compound & method & tungsten-carbon distance in the activated complex (bond being broken) [Å] & rigid-slab imaginary frequency at the first-order saddle point, given as a positive number [cm-1] & net Bader charge of the adsorbate at the transition state [e] & ZPE(TS) − ZPE(reactant state) [eV] \\
\hline
W(CO)2* dissociation to W(CO)* + CO* on Si-terminated WSi2(112) (tetragonal phase) & rev-vdW-DF2 & 2.56 & 45 & -0.56 & -0.02 \\